Computed values

crystal & symmetry & case & theory & remark & result \\
\hline
Ca6S5(010) surface & C2/m & t_film = 11.9 Å & HISS & - & CBM depth below vacuum 1.9 eV \\
Ta4MoSi3C8 & P3m1 & neutral Si vacancy (site 2 of 3), 48-atom cell & DFT (PBEsol) & - & DOS near EF (about ±0.4 eV) 0.384 states/eV per atom \\
β-Cl3CrRb(100) surface & - & t_film = 18.0 Å & hybrid DFT (HSE06) & not the ground state & mean nearest-neighbour (NN) spacing 2.583 Å; height difference between the highest and lowest nuclei in the film 16.38 Å; shortest interatomic distance 2.372 Å \\
S4SeSr5 & C2/m & As_S (site 2 of 2), substituted fraction x = 1/12 & DFT-LDA & - & theoretical maximum gap around the Fermi energy 1.605 eV; theoretical occupied-unoccupied gap 0.000 eV \\
Y4CoAg & C2/c & (110) surface, 13.5 Å film & DFT (PBEsol) & - & vacuum work function 3.2 eV \\
CuOPTh & P4/nmm & - & BEEF-vdW & - & theoretical energy band gap 0.0 eV \\
InSnY(11-20) surface & P3m1 & t_film = 4.6 Å & DFT (r2SCAN) & - & mean nearest-neighbour (NN) spacing 3.046 Å; height difference between the highest and lowest nuclei in the film 3.214 Å; shortest interatomic distance 2.935 Å \\
Cd2S4SeZn3(100) surface & Imm2 & t_film = 7.9 Å & DFT (PBEsol) & - & theoretical energy band gap 1.8 eV \\
Ga4GeN6Zn & Cm & neutral V_Ga (site 2 of 2), 36 atoms/cell & r2SCAN+rVV10 & - & theoretical occupied-unoccupied gap 0.238 eV \\
AlAs4Ga4Sb & R3m & - & hybrid DFT (HSE06) & - & a-axis lattice constant 4.085 Å; lattice parameter c 50.03 Å; calculated density 5.012 g/cc; mean nearest-neighbour (NN) spacing 2.475 Å; shortest interatomic distance 2.452 Å \\
Ti2TaGe & P4/mmm & In substituting for Ge, 1 in 8 & DFT (PBEsol) & - & energy of substitution 1.4 eV \\
Hf2PdSi2 & Immm & - & DFT (PBEsol) & - & heat of formation -0.9 eV per atom \\
Zn10STe9 & Cm & - & vdW-DF3-opt1 & doubtful: it includes the strain energy of another functional's geometry & heat of formation -0.4 eV per atom \\
Ni2PtSe3Te3 & R3 & - & SOGGA11 & - & DOS near EF (about ±0.4 eV) 0.489 states/eV per atom \\
B5CMo10 & Cmme & middle dopant pair & DFT (PBEsol) & doubtful: the cell, or its vacuum, may be too small for this result & E_int of the pair (< 0 for attraction) 0.051 eV \\
CoNi3Al3 & Imm2 & (100) surface, 6.6 Å film & DFT (PBEsol) & - & magnetic moment per atom 0.2 μ_B/atom \\
CrFe17Ga6 & C2 & - & DFT (r2SCAN) & doubtful & DOS near EF (about ±0.4 eV) 0.575 states/eV per atom; spin polarisation in the vicinity of the Fermi level -32.05 %; maximum spin magnetic moment on a single atom 2.851 Bohr magnetons \\
Ga4IrRu2Sr & R-3m & Pt_Ir, substituted fraction x = 1/4 & SCAN+rVV10 & - & DOS near EF (about ±0.4 eV) 0.480 states/eV per atom \\
MgCd2Zn3S6 & P3m1 & As substituting for S (site 3 of 6), 1 in 24 & DFT (PBEsol) & doubtful: the moment doesn't fit the electron count, so bands are partly filled on this k-mesh & net spin magnetisation per cell 0.556 Bohr magnetons; maximum spin magnetic moment on a single atom 0.160 Bohr magnetons \\
Sc2Hf3NbN6 & C2/m & neutral Sc-on-Hf antisite (site 2 of 2), 36-atom cell & DFT (r2SCAN) & - & average outward movement of the atoms coordinating the defect site 0.017 Å; maximum change in position of a host atom 0.035 Å \\
At2Pb & R-3m & sheet, 2 monolayers & r2SCAN+rVV10 & - & conduction-band effective mass 0.19 m_e \\
CdTe4Zn3(11-20) surface & R3m & t_film = 6.5 Å & PBEsol+D3 & - & CBM depth below vacuum 3.5 eV \\
Co4Ge3Nb4Si & P-43m & - & MACE-MPA-0 (machine-learned potential) & - & bulk modulus 196 GPa \\
ScCuB & Cmcm & neutral Cu vacancy, 30-atom cell, from the pure elements & DFT (PBEsol) & - & defect formation enthalpy ΔHf 1.3 eV \\